* Bi3ScSe3Te3 (R3m): r²SCAN+D3(BJ) lowest optical phonon frequency at Γ (imaginary shown as negative) 15.59 cm-1
* Cd3Se2Te (P3m1): Stillinger-Weber (force field) lowest optical phonon frequency at Γ (imaginary shown as negative) 30.00 cm-1
* FeOCl-type ZrNBr: r²SCAN+D3(BJ) lowest optical phonon frequency at Γ (imaginary shown as negative) 57.66 cm-1, orientation-averaged phonon thermal conductivity at 300 K 8.573 W/mK, orientation-averaged phonon thermal conductivity at 300 K for isotopically pure material 8.699 W/mK
* Cr3Si-type Ti3Pt, biaxially strained by +2% in the (111) plane, cell otherwise fixed: HSE06 lowest optical phonon frequency at Γ (imaginary shown as negative) 109.7 cm-1
* MgLaNO (Pmc2_1, orthorhombic): r²SCAN+D3(BJ)-ATM lowest optical phonon frequency at Γ (imaginary shown as negative) 88.80 cm-1, average electronic part of the relative permittivity 5.163, mean long-wavelength refractive index 2.272
* CaAl2O4 (P2_1/m, monoclinic), (001) plane strained biaxially by +0.8%: SevenNet-0 (machine-learned potential) lowest optical phonon frequency at Γ (imaginary shown as negative) 122.4 cm-1
* Ti2Co (I4/mcm), on the lattice of Zr2Co: HSE06 lowest optical phonon frequency at Γ (imaginary shown as negative) -35.03 cm-1
* FrCsAgGaCl6 (F-43m, cubic): PET-MAD-S 1.6 (machine-learned potential) lowest optical phonon frequency at Γ (imaginary shown as negative) 53.94 cm-1